First-principles data

Calculations on GdTiGe (space group I4/mmm) with DFT-r2SCAN yield a Gd RMS displacement per axis at 298 K of 0.076 angstrom, a Ti RMS displacement per axis at 298 K of 0.081 angstrom and a Ge RMS displacement per axis at 298 K of 0.076 angstrom.

With DFT-r2SCAN, we obtain for LaYS3 (space group Pnma) a La RMS displacement per axis at 298 K of 0.081 angstrom, an Y RMS displacement per axis at 298 K of 0.086 angstrom and a S RMS displacement per axis at 298 K of 0.088 angstrom.

With r2SCAN+rVV10, we obtain for K$_4$CdCl$_6$ (space group R$\bar{3}$c, No. 167) a K RMS displacement per axis at 298 K of 0.159 angstrom, a Cd RMS displacement per axis at 298 K of 0.122 angstrom and a Cl RMS displacement per axis at 298 K of 0.146 angstrom.

With r2SCAN+U, we obtain for BaCo$_4$InO$_7$ (space group P1, No. 1) a Ba RMS displacement per axis at 298 K of 0.118 angstrom, a Co RMS displacement per axis at 298 K of 0.088 angstrom, an In RMS displacement per axis at 298 K of 0.075 angstrom and an O RMS displacement per axis at 298 K of 0.118 angstrom.

With r2SCAN+rVV10, we obtain for Cs$_2$HgSe$_2$ (space group Pbam, No. 55) a Cs RMS displacement per axis at 298 K of 0.175 angstrom, a Hg RMS displacement per axis at 298 K of 0.176 angstrom and a Se RMS displacement per axis at 298 K of 0.173 angstrom.

With DFT-r2SCAN, we obtain for MgZr$_4$N$_5$ (space group I4/m, No. 87) a Mg RMS displacement per axis at 298 K of 0.068 angstrom, a Zr RMS displacement per axis at 298 K of 0.052 angstrom and a N RMS displacement per axis at 298 K of 0.061 angstrom.

Calculations on La$_5$Pt$_2$O$_{12}$ (space group C2/m, No. 12) with DFT-r2SCAN yield a La RMS displacement per axis at 298 K of 0.070 angstrom, a Pt RMS displacement per axis at 298 K of 0.058 angstrom and an O RMS displacement per axis at 298 K of 0.083 angstrom.

Calculations on AlCrSnO$_6$ (space group P4$_2$nm, No. 102) with r2SCAN+U yield an Al RMS displacement per axis at 298 K of 0.062 angstrom, a Cr RMS displacement per axis at 298 K of 0.058 angstrom, a Sn RMS displacement per axis at 298 K of 0.058 angstrom and an O RMS displacement per axis at 298 K of 0.068 angstrom.

With DFT-r2SCAN, we obtain for CaTi$_5$O$_{11}$ (space group Pnma, No. 62) a Ca RMS displacement per axis at 298 K of 0.097 angstrom, a Ti RMS displacement per axis at 298 K of 0.065 angstrom and an O RMS displacement per axis at 298 K of 0.085 angstrom.

Calculations on defect chalcopyrite CdAl$_2$Se$_4$ (space group I$\bar{4}$, No. 82) with r2SCAN+rVV10 yield a Cd RMS displacement per axis at 298 K of 0.124 angstrom, an Al RMS displacement per axis at 298 K of 0.104 angstrom and a Se RMS displacement per axis at 298 K of 0.106 angstrom.

Calculations on MgMn$_2$WO$_6$ (space group P2$_1$/c, No. 14) with r2SCAN+U yield a Mg RMS displacement per axis at 298 K of 0.073 angstrom, a Mn RMS displacement per axis at 298 K of 0.095 angstrom, a W RMS displacement per axis at 298 K of 0.061 angstrom and an O RMS displacement per axis at 298 K of 0.087 angstrom.

Calculations on Cu2InGaS4 (space group I-42m) with DFT-r2SCAN yield a Cu RMS displacement per axis at 298 K of 0.125 angstrom, an In RMS displacement per axis at 298 K of 0.099 angstrom, a Ga RMS displacement per axis at 298 K of 0.092 angstrom and a S RMS displacement per axis at 298 K of 0.093 angstrom.